crystal & symmetry & method & shear modulus [GPa] & tensile modulus [GPa] \\
\hline
PbBi$_{6}$O$_{4}$(PO$_{4}$)$_{4}$ & P$\bar{1}$ & r2SCAN & 37 & 95 \\